Computed values

Within r²SCAN, a Ga atom (bonded to 5 O; to 4 O without the defect; 2.43 Å from the defect) at interstitial H (charge -1; as a hydroxyl; nearest metals Ga at 2.4 Å, Zn at 2.5 Å, Zn at 2.5 Å, Zn at 2.9 Å and Ga at 3.1 Å) in reduced-density amorphous InGaZnO4 (ρ = 5.53 g cm⁻³) (remark: such values missed their lab check; a learned potential made the glass; it may ionize in a larger cell; metals trap two of the electrons, and in HSE06 such forms are almost never as stable as charge +1; includes a lasting rearrangement of the glass) is found to have a NQCC C_Q for Ga-71 of 18.5 MHz and an electric field gradient asymmetry parameter of 0.42. Cu on Ga's site in β-Ga2O3 (space group C2/m) (on the Ga site with 6 O neighbours at a mean 2.00 Å, net spin 3 μB at charge +1 and 2 μB at charge 0) was studied in HSE06 (remark: such values missed their lab check), where its effective vibrational energy ħΩ of the charge +1 state along the +1/0 configuration coordinate equals 34 meV, its E_rel (q = 0, from the q = +1 geometry) equals 1.25 eV, its HR factor, q = 0, starting at the q = +1 geometry equals 29, its effective vibrational energy ħΩ of the charge 0 state along the +1/0 configuration coordinate equals 38 meV and its luminescence band width at 0 K for capture of an electron by the defect with charge +1 equals 0.63 eV. Within HSE06 on r²SCAN geometries, a Zn atom (bonded to 5 O; 2.27 Å from the defect) at an O vacancy holding two H (charge 0; as two H on metals; the missing O was bonded to 3 In and 1 Zn; nearest metals In at 2.1 Å, In at 2.2 Å, Zn at 2.3 Å, In at 3.1 Å and In at 3.2 Å) in amorphous In-Ga-Zn oxide (In:Ga:Zn = 10:1:1) (remark: such values missed their lab check; a learned potential made the glass) is found to have a ⁶⁷Zn quadrupole coupling constant (C_Q) of 20.5 MHz. Within LDA, (K, Ta) co-doped Ruddlesden-Popper Sr2TiO4 (2 K on Sr sites and 2 Ta on Ti sites per 4 formula units) (lowest arrangement found, stress-free, space group P4mm, the ideal Ruddlesden-Popper cell's axes a ≤ b) (remark: not checked against measurements; its symmetry isn't settled) is found to have a lattice parameter a of 3.891 Å, a b of 3.891 Å, a lattice parameter c of 12.584 Å, a V/f.u. of 95.27 Å³ and a mean angle subtended at a shared anion by adjacent octahedral cations of 174.4 deg. TiCl4 adsorption on GaN(0001) covered by NH2 on 0.75 and NH3 on 0.25 of the top Ga atoms (non-dissociative adsorption, θ = 0.95 nm⁻²) was studied in rev-vdW-DF2//r²SCAN+rVV10 (remark: not checked against measurements; the slab has an unscreened polarization field), where its adsorption energy, defined as E(adsorbate/surface) − E(surface) − E(free adsorbate) equals -0.37 eV. Within HSE06, interstitial H near the interface of amorphous Hf0.5Zr0.5O2 on amorphous SiO2 (0.1 Å into the amorphous Hf0.5Zr0.5O2 from interface 1, bonded to 1 O at charge +1, bonded to 1 Hf at charge -1) (remark: one site in one model; one charge is only metastable; its depth differs with its charge; this method missed its lab check) is found to have a defect level (+1/0) above EV of a-Hf0.5Zr0.5O2 of 5.45 eV, a (+1/0) charge transition level below the CBM of amorphous Hf0.5Zr0.5O2 of -0.14 eV, a defect level (+1/0) above EV of a-SiO2 of 6.23 eV and a (+1/0) charge transition level below the CBM of amorphous SiO2 of 1.25 eV. Within r²SCAN, vacancy-mediated migration of copper in HfC (hafnium(IV) carbide) (space group Fm-3m, no. 225) (occupying the C lattice site, associated with a missing C atom) is found to have a QTAIM (Bader) net atomic charge of Cu at the saddle point of -0.84 e, a μ(Cu) at the transition state of 0.0 μB, a V_rel (saddle point) of 15.9 Å³, a closest Cu-C contact in the saddle-point configuration of 2.03 Å and a closest Cu-Hf contact in the saddle-point configuration of 2.45 Å. Within r²SCAN+rVV10, baddeleyite-type (P21/c) Hf0.25Zr0.75O2 with 4.69% of O sites left empty and no charge compensation of the vacancies (0 GPa, Zr24Hf8O61 quasirandom supercell, single configuration) (remark: not checked against measurements) is found to have an energy above the polar orthorhombic phase (Pca2_1) of -27.5 meV per formula unit. Within r²SCAN ΔSCF, a hydrogen interstitial defect complexed with an oxygen vacancy defect in Si2N2O (disilicon dinitride oxide) (space group Cmc21, no. 36) (charge -1, atom: Si with 1 H at 1.55 Å, 3 N at 1.79 to 2.02 Å and 1 Si at 2.45 Å, 1.2 Å from the defect) (remark: such values missed their lab check; the frozen core may make Si's shifts 10 to 20% too large) is found to have a change in silicon 2p binding energy from its perfect-crystal value of -1.94 eV, an initial-state contribution to the Si 2p core-level shift relative to the perfect crystal of -1.30 eV and a final-state relaxation contribution to the Si 2p BE shift from the perfect-lattice value of -0.64 eV. Within HSE06 on r²SCAN geometries, an O atom (bonded to 4 Zn; 3.46 Å from the defect) at an O vacancy (charge 0; the missing O was bonded to 3 In and 1 Zn; nearest metals Zn at 1.8 Å, In at 2.0 Å, In at 2.5 Å, In at 2.7 Å and Zn at 2.8 Å) in amorphous In-Zn-O with In:Zn = 1:1 (remark: such values missed their lab check; a learned potential made the glass) is found to have a ¹⁷O quadrupole coupling C_Q (eQV_zz/h) of 2.72 MHz. A hafnium atom occupying an aluminum lattice site in θ-aluminum(III) oxide (most favourable atomic arrangement for each defect charge) was studied in HSE06 (remark: not checked against measurements), where its P_min (q = +1, EF at VBM), lowest principal value of the elastic dipole tensor Pij (P > 0 for expansion) equals 11.8 eV, its second-largest principal value of the elastic dipole tensor Pij at q = +1 with the Fermi level at the valence band edge (positive sign for expansion) equals 14.5 eV and its maximum principal elastic dipole, charge +1, EF − E_VBM = 0 (positive for expansion) equals 16.2 eV. BaPb (space group Cmcm, no. 63) (after r2SCAN structural relaxation, unit cell with c < a < b) was studied in LAK, where its Sharvin conductance per unit area through the (111) plane equals 0.142 ×10¹⁵ S/m². gaseous GaMe2(dmp) (dmp: 3-dimethylaminopropyl) was studied in PBE0-D3(BJ), where its electric dipole moment equals 3.57 D, its highest occupied molecular orbital (HOMO) energy equals -6.44 eV, its calculated HOMO-LUMO separation equals 6.10 eV, its E_ZPE equals 631.2 kJ/mol, its S⦵(298 K) equals 467 J/(mol K) and its harmonic ν̃ of the most intense IR band equals 3032 1/cm. the P21/c monoclinic phase of HfO2 with Ti dopants occupying 6.25% of cation sites (epitaxially strained to the (001) plane of the polar phase at +2% biaxial strain, in its own lowest-energy orientation, single Hf30Ti2O64 SQS) was studied in PBEsol (remark: not checked against measurements), where its calculated E_gap (counting any defect levels) equals 2.96 eV. Within HSE06 on r²SCAN+rVV10 geometries, an unsupported 4-cation-layer (010) slab cleaved from ferroelectric o-Hf0.5Zr0.5O2 (Pca21) (c as the polar axis, Hf and Zr alternating plane by plane, 2 O removed from each face of the 27 Å² slab cell with 2 F added for each one) (remark: not checked against measurements; it may have no barrier to the lower form; only metastable; the k-mesh can miss a band edge) is found to have an ionization energy of the surface with the higher vacuum level of 10.79 eV, a lower of the two faces' vacuum levels minus the valence band edge energy of 8.53 eV, an electron affinity of the surface with the higher vacuum level of 5.18 eV, an EA (lower-vacuum-level face) of 2.92 eV and a calculated E_gap (counting any surface states) of 5.61 eV. The reaction In(CH3)3(g) + H* → In(CH3)2* + CH4(g) (exchange with a surface group; the molecule's C atom bonds to the surface group's H atom, and the rest of the molecule stays on the surface) at a surface N adatom on H-covered 2×2 InN(0001) with adsorbed N adatoms (periodic surface cell, 1.30 nm²) was studied in RPBE//r²SCAN+rVV10 (remark: not checked against measurements), where its surface reaction barrier from the adsorbed reactant, E_act equals 0.82 eV, its energy of the transition state above the separated reactants equals 1.36 eV, its reverse barrier height with respect to the products in their adsorbed state equals 1.70 eV and its energetic span of the reaction path, desorption included (largest rise from any state to a later one) equals 1.36 eV. Within ωB97M-V//ωB97X-D3(BJ), dissociative electron capture by gaseous IF2 to give IF + F⁻ (remark: not checked against measurements) is found to have a thermochemical onset at 0 K of -1.28 eV. the reaction MoOCl3* → MoOCl2* + Cl* on Mo(110) was studied in optB88-vdW//rev-vdW-DF2 (remark: this method puts whole depositions too far uphill), where its reaction energy relative to isolated adsorbed species, without coadsorbate interactions equals -0.40 eV. the gas-phase ion-pair formation e⁻ + SiCl2(OMe2) → SiCl2⁻ + Me2O⁺ + e⁻ was studied in r²SCAN-D4//ωB97X-D3(BJ) (remark: not checked against measurements), where its thermochemical onset at 0 K equals 8.79 eV. the gas-phase reaction Cu(hfac)(vtms) → Cu(vtms) + hfac (hfac: hexafluoroacetylacetonate, vtms: vinyltrimethylsilane, SiC5H12) was studied in a collision-limit estimate on PBE0-D3(BJ) with Lindemann falloff (remark: not checked against measurements), where its upper-limit log10 k (k in s⁻¹) at 300 °C with 100 Pa of N2 as bath gas equals -22.6. Within HSE06, a silver atom occupying an yttrium lattice site in bixbyite yttrium sesquioxide (lattice site of multiplicity 8 and Wyckoff letter a, bonded to 6 O, bond lengths averaging 2.28 Å) is found to have an Ag–O nearest-neighbour bond length for charge +2 of 2.04 Å, an off-centre displacement of the Ag atom at charge +2 of 0.00 Å, an Ag–O nearest-neighbour bond length for charge +1 of 2.08 Å, an off-centre displacement of the Ag atom at charge +1 of 0.00 Å, an Ag–O nearest-neighbour bond length for charge 0 of 2.27 Å and an off-centre displacement of the Ag atom at charge 0 of 0.00 Å. Within B2GP-PLYP-D3(BJ)//ωB97X-D3(BJ), the splitting of a free GaF2Br molecule into neutral GaF2 and Br fragments (remark: not checked against measurements) is found to have a 0 K bond dissociation energy of 3.56 eV. An iridium atom occupying a silicon lattice site in α-quartz silicon(IV) oxide (charge +2, spin 1/2, about C2 symmetry, nucleus: Si with 4 O at 1.58 to 1.74 Å, 3.23 Å from the atom with the most spin, mean of 2 alike) was studied in PBEsol on HSE06 geometries (remark: the isotropic part lacks core polarization), where its isotropic hyperfine constant a(²⁹Si) equals 0.44 MHz and its ²⁹Si dipolar hyperfine coupling T (A∥ = a_iso + 2T) equals -0.44 MHz. Within r²SCAN, a Zn atom (bonded to 4 O; 2.65 Å from the defect) at interstitial H (charge -1; as H on metal; nearest metals Zn at 1.7 Å, Zn at 1.7 Å, Zn at 2.7 Å, In at 2.9 Å and Zn at 3.0 Å) in amorphous In-Ga-Zn oxide (In:Ga:Zn = 1:1:2) (remark: such values missed their lab check; a learned potential made the glass; usually not the lowest form at this charge) is found to have a ⁶⁷Zn quadrupole coupling constant (C_Q) of 24.4 MHz and an electric field gradient asymmetry parameter of 0.75.